Calculated properties

r2SCAN run on hexagonal W3TaNaS8 (P63/mmc) finished: net spin moment = 0.00 μ_B/atom